Formula & Space group & System & Theory & Theoretical minimum direct energy gap [eV] \\
\hline
Sc2Ge2O5 & P-3m1 & - & HSEsol & 1.752 \\
tin diselenide & - & two-dimensional structure, biaxially strained in plane by -1.2% & HSE06@PBE & 1.745 \\